## Zn6SSe2Te3 [Pmm2]
DFT-r2SCAN results
lowest optical phonon at the zone centre (negative if imaginary): 42.46 cm⁻¹
mean electronic relative permittivity: 7.058
long-wavelength refractive index (mean over directions): 2.657

## Ag2IrI6 [R-3]
DFT (LDA) results
lowest optical phonon at the zone centre (negative if imaginary): 40.25 cm⁻¹

## FeCo3B2 [Fmm2]
PET-OMat-S (machine-learned potential) results
lowest optical phonon at the zone centre (negative if imaginary): 152.1 cm⁻¹

## YCuTe2 [C2/m]
DFT-PBEsol results
lowest optical phonon at the zone centre (negative if imaginary): 53.78 cm⁻¹